{"formula": "OH-terminated α-cristobalite SiO2(101) with 4.9 OH nm⁻² as single silanols", "case": "reaction O-Ta(OEt)4* + H2O → O-Ta(OH)(OEt)3* + EtOH (co-reactant's ligand exchange; following O-H* + Ta(OEt)5 → O-Ta(OEt)4* + EtOH; the grafted Ta is bonded to one O and one OH of the surface), simulation cell of area 1.63 nm²", "xc": "transition-state theory on RPBE//r2SCAN+rVV10", "remark": "r2SCAN+rVV10 missed its lab check on barriers; the products lie above the transition state", "log10 of the barrier-crossing rate in s⁻¹ per vacant site from the gas phase at 400 °C and 1 Torr": 2.6, "log10(kf/s⁻¹) at 100 °C starting from the adsorbed pre-reaction complex": 10.9, "log10(kf/s⁻¹) at 200 °C starting from the adsorbed pre-reaction complex": 11.2, "log10(kf/s⁻¹) at 300 °C starting from the adsorbed pre-reaction complex": 11.4, "log10(kf/s⁻¹) at 400 °C starting from the adsorbed pre-reaction complex": 11.5}